Computed values

PBEsol predicts that the (11-20) facet of AlGa4As5 (Cm) (8.1 Å film) has an ionization energy of 5.07 eV. PBE+D3(BJ) gives the (10-10) surface of ZnTe (P6422) (13.5 Å film) an ionization energy of 4.87 eV. In experiments on ZnTe (F-43m), the ionisation energy is 5.79 eV. HSE06@PBE predicts that the (100) surface of GeSiO4 (Cmmm) (12.3 Å film) has an ionization energy of 9.45 eV. LDA predicts that a freestanding sheet of 4H-cadmium iodide (P63mc) (1 layer) has an ionization energy of 6.36 eV. HSE06@PBE predicts that the (100) facet of θ-alumina (C2/m) (17.4 Å film) has an ionization energy of 8.21 eV. PBE gives the (11-20) facet of ZnScInO4 (R3m) (6.8 Å film) an ionization energy of 5.32 eV. PBE+D3(BJ) predicts that a freestanding sheet of Janus SnSSe (P3m1) (4 layers) (remark: doubtful) has an ionization energy of 5.51 eV. PBE+D3(BJ) gives a sheet of Sb2Se2Te (R3m) (1 layer) (remark: doubtful) an ionization energy of 4.91 eV. PBEsol gives the (001) facet of InAs (indium arsenide) (Pa-3) (11.1 Å film) an ionization energy of 4.73 eV. Experimentally, InAs (F-43m) has an ionisation energy of 5.42 eV. WC gives the (010) surface of Li4SiGeO6 (Cm) (9.5 Å film) an ionization energy of 5.95 eV. r2SCAN gives the (11-20) surface of CdHgS2 (P3m1) (4.2 Å film) an ionization energy of 6.15 eV. SCAN predicts that the (11-20) facet of HgCd2SeTe2 (P3m1) (9.0 Å film) has an ionization energy of 5.47 eV. RPBE+D3 gives a freestanding sheet of 4H-tin disulfide (4 layers) an ionization energy of 6.56 eV. In the lab, SnS2 (P-3m1) shows an ionisation energy of 6.44 eV (single crystal, 300 K, slight surface contamination, possible band bending, XPS). r²SCAN+D3(BJ) predicts that the (010) facet of Ga4PAs2Sb (Cm) (10.3 Å film) has an ionization energy of 5.11 eV. r2SCAN predicts that the (001) facet of rocksalt sodium hydride (7.2 Å film) has an ionization energy of 4.37 eV. HSE06@PBE predicts that a freestanding sheet of AlB5N6 (Cm) (2 layers) (remark: doubtful) has an ionization energy of 6.43 eV.